## isolated (110)-oriented GaN slab with 10 cation planes, cut from the F-43m zinc blende structure, 3 H2O adsorbed per side per 57 Å², (2×2) surface unit cell, indices of the 4.5 × 4.5 × 4.5 Å bulk cell
r2SCAN+rVV10 results
remark: not checked against measurements
mean d(M–NH) for surface NH bonded to 2 cations: 1.95 angstrom
average Bader charge of surface NH bonded to 2 cations: -1.02 e
mean d(M–NH) for surface NH bonded to 3 cations: 1.98 angstrom
average Bader charge of surface NH bonded to 3 cations: -1.04 e
mean d(M–NH2) for surface NH2 bonded to 1 cation: 1.89 angstrom
average Bader charge per surface NH2 with 1 cation neighbor: -0.53 e